First-principles data

| Compound | Space group | System | Functional | Result | experimental value |
|---|---|---|---|---|---|
| SnPbSi | No. 12 | - | DFT-LDA | lowest optical phonon at the zone centre (negative if imaginary) 14.74 cm⁻¹ | - |
| Li2SrGa2 | No. 139 | biaxially strained by +2% in the (001) plane | PET-OMat-S (machine-learned potential) | lowest optical phonon at the zone centre (negative if imaginary) 72.47 cm⁻¹ | - |
| ordered Zn0.5Hg0.5S | No. 115 | - | PET-MAD-S 1.6+D3(BJ) (machine-learned potential) | lowest optical phonon at the zone centre (negative if imaginary) 31.19 cm⁻¹ | - |
| beta-lithium aluminide | No. 227 | +3% uniaxial deformation along [001] | PBE+D3(BJ) | lowest optical phonon at the zone centre (negative if imaginary) 274.8 cm⁻¹ | - |
| ordered In0.5Ga0.5Sb | No. 156 | - | DFT (PBE) | lowest optical phonon at the zone centre (negative if imaginary) 28.45 cm⁻¹ | - |
| ordered Hf0.5Ti0.5O2 | No. 119 | at 5 GPa | DFT (PBEsol) | lowest optical phonon at the zone centre (negative if imaginary) -48.85 cm⁻¹; mean electronic relative permittivity 5.405; long-wavelength refractive index (mean over directions) 2.325; birefringence (extraordinary less ordinary index) -0.148 | Hf0.5Ti0.5O2 (orthorhombic, Pbcn): refractive index 2.2 (film, at 550 nm, annealed, XPS Hf:Ti 0.38:0.62) |
| ordered Cd0.2Hg0.8S0.2Te0.8 | No. 44 | - | Stillinger-Weber (force field) | lowest optical phonon at the zone centre (negative if imaginary) 35.02 cm⁻¹ | - |
| NaTlSb2Se4 | C2/m | +2% uniaxial strain along [001] | DFT (PBEsol) | lowest optical phonon at the zone centre (negative if imaginary) 46.50 cm⁻¹ | - |